Computed values

monoclinic HfO2 (P21/c), +1% uniaxial strain along [010] | DFT (PBE) | mean electron mass: 1.35 electron masses
ordered In₁.₅Ga₀.₅O₃ (R3), -1% biaxial strain in the (0001) plane | DFT (PBEsol) | mean electron mass: 0.17 electron masses
ordered Cd₀.₂₅Zn₀.₇₅O (C2/m) | DFT (PBEsol) | mean electron mass: 0.17 electron masses
ScGe₂SbTe₅ (P3m1), +1.2% biaxial strain in the (0001) plane | DFT-LDA (remark: doubtful: the gap is so narrow that the bands may be inverted) | mean electron mass: 0.19 electron masses
CSiO4 (I41md), +2.4% uniaxial strain along [110], other dimensions held | PBEsol+D3 | mean electron mass: 0.49 electron masses
ordered BaHf₀.₅Zr₀.₅O₃ (P4/mmm), -0.8% biaxial strain in the (110) plane | SCAN | mean electron mass: 0.51 electron masses
β-MgCl2 (P-3m1), +1% biaxial strain in the (0001) plane | DFT (PBEsol) | mean electron mass: 0.37 electron masses
Ba₂SrTi₃O₉ (Cmmm), at 8 GPa | DFT (PBE) | mean electron mass: 0.58 electron masses
NaAg₂PS₄ (P4̄2₁m) | DFT-LDA | mean electron mass: 0.25 electron masses
KCuH₂O₂ (C2) | DFT (PBEsol) | mean electron mass: 0.88 electron masses
21R-SiC (R3m), +2% biaxial strain in the (0001) plane, other dimensions held | DFT (PBEsol) | mean electron mass: 0.42 electron masses [expt.: unstrained SiC (alpha, wurtzite, P63mc): electron mass = 0.6 m_e (300 K)]
ScAlO₃ (R3c) | rSCAN (remark: doubtful) | mean electron mass: 2.79 electron masses
tetragonal Ruddlesden-Popper Sr3Hf2O7 (I4/mmm), -1% uniaxial strain along [110] | DFT (PBEsol) | mean electron mass: 0.49 electron masses
CdZn4S5 (R3m) | DFT (PBE) | mean electron mass: 0.16 electron masses
CsRbZrF₆ (P3̄m1), +1.5% uniaxial strain along [1-100] | DFT (PBE) | mean electron mass: 3.54 electron masses
ZrSiC₂ (P6₃mc) | DFT (PBE) | mean electron mass: 0.23 electron masses